DFT results

- VMo2Te4Se2 (space group P3m1): r2SCAN+rVV10 formation energy -0.5 eV/atom
- RbMnPaSe3 (space group Cmcm): r2SCAN+rVV10 formation energy -1.4 eV/atom
- CsRb2Np3S8 (space group R3m): r2SCAN+rVV10 formation energy -1.6 eV/atom
- Ti3AuZn2 (space group P4/mmm): r²SCAN formation energy -0.3 eV/atom
- Y2Au2Zn15 (space group R-3m): r²SCAN formation energy -0.3 eV/atom
- Li4Au2PbGe (space group P-4m2): r²SCAN formation energy -0.5 eV/atom
- Cs3NdTm2Se6 (space group C2/m): r2SCAN+rVV10 formation energy -2.0 eV/atom
- TlSnPS4 (space group Pna2_1): r2SCAN+rVV10 formation energy -0.5 eV/atom